Calculated properties

Task: estimate the hybrid DFT (HSE06) result for CuSi2P3 (space group Cc).
Answer: computed least direct gap 0.97 eV

Q: What does r2SCAN+rVV10 give for Be1 Li1 P1 (space group R-3m, No. 166)?
A: The computed least direct gap is 2.57 eV.